First-principles data

At the r²SCAN level, hexagonal close-packed Ti ([0001], [112̄0] shear strain component = +3.6%) shows a mean distance to the nearest neighbour of 2.829 Å, a shortest distance from Ti to its first shell of neighbours of 2.829 Å and a longest distance from Ti to its first shell of neighbours of 2.936 Å.
According to r²SCAN, CsCdAs (P4/nmm, no. 129) (remark: without LO-TO splitting) has a highest zone-center phonon frequency of 168 cm-1.